DFT results

r²SCAN gives Pd₃Pt₅Si₂Ge₆ (Pm, No. 6) a lattice constant a of 5.721 Å, a lattice constant b of 7.269 Å and a lattice constant c of 6.151 Å.
r²SCAN+rVV10 gives the (101̄0) surface of LaNi₂Ga (P6₃/mmc, No. 194) (10.8 Å thick layer) (remark: doubtful: it includes the strain energy of another functional's geometry) a surface energy of 1.89 J/m2.
r²SCAN gives the (11-20) surface of Mg3Ga (P-6m2) (9.5 Å film) (remark: doubtful) a density of states within about 0.2 eV of the Fermi level of 0.401 states/eV per atom.
r²SCAN predicts that a neutral Nb-on-As antisite in TiNbCAs (P-3m1) (32-atom cell) has a density of states within about 0.4 eV of the Fermi level of 0.359 states/eV per atom.
r²SCAN+rVV10 predicts that 8H-SiC has a calculated widest gap near the Fermi level of 2.109 eV and a calculated gap between filled and empty levels of 2.109 eV. In experiments on SiC (P63mc), the band gap is 2.86 eV (8H, indirect, exciton gap).
r²SCAN predicts that AgAu₃In₈ (P422, No. 89) has a volume of 22.2 Å³/atom.
GGA-PBEsol predicts that the N(O) defect (site 3 of 3) in MgLa₂HfO₆ (P2₁/c, No. 14) (8.33% N-doped) has a net spin moment of the cell of 1 μB and a largest spin moment on one atom of 0.621 μB.
GGA-PBEsol predicts that Mn substituting for Fe in Zr2FePtSb2 (I-42d) (1 in 4) has a substitution energy of 0.93 eV.
OFR2 gives NiSe (R3̄m, No. 166) (remark: doubtful: it includes the strain energy of another functional's geometry) an energy of formation of -0.30 eV/atom. In experiments on NiSe (phase not stated), the formation enthalpy is -74.893 kJ/mol, or -0.38811 eV/atom.
LDA predicts that the Cᵢ (q = 0) defect in MAX-phase Ti₂CGe (calculated in a cell of 32 atoms) has a density of states within about 0.4 eV of the Fermi level of 0.407 states/eV per atom.
rev-vdW-DF2 predicts that Lu substituting for Sr in SrBi2O4 (C2/m) (1 in 4) (remark: doubtful: it includes the strain energy of another functional's geometry) has a substitution energy of -0.65 eV.
HLE17 predicts that the Ga(Si) defect in CdSnSiO₅ (C2/c, No. 15) (1 out of 4) has a net spin moment of the cell of 0.997 μB and a largest spin moment on one atom of 0.253 μB.